First-principles data

Formula & Space group & Case & Theory & Remark & Result \\
\hline
monoclinic Cd5MgSeTe5 & Pm & Br replacing Se (Br_Se), 1 in 4 & HSE06 & doubtful: it includes the strain energy of another functional's geometry & substitution energy 1.0 eV \\
orthorhombic Hf5IrNi2 & Fmmm & neutral Ir vacancy (V_Ir), 32-atom cell & HSE06 & - & electronic density of states near the Fermi level (within about 0.4 eV) 0.720 states/eV per atom \\
tetragonal CaPd12Sn3 & P4/mmm & - & optB88-vdW & doubtful: it includes the strain energy of another functional's geometry & E_form -0.5 eV atom⁻¹ \\
tetragonal CrFeRh14 & P4/mmm & - & r2SCAN & doubtful & electronic density of states near the Fermi level (within about 0.4 eV) 1.156 states/eV per atom; electron spin polarization in an energy window around EF 6.89 %; largest atomic spin magnetic moment 3.422 μB \\